{"compound": "N vacancy near the interface of Si3N4 on the polar faces of GaN", "system": "depth 6.0 Å in GaN, interface 2 = N-polar (000-1) GaN meeting Si3N4, 4 Ga nearest neighbours", "method": "HSE06", "remark": "one site in one model; a metastable level; this method missed its lab check", "defect transition level above the valence band of GaN for charge +3 → +2, without lattice relaxation after the transition [eV]": 1.40, "Franck-Condon shift in the final state of the +3 → +2 charge transition [eV]": 0.93}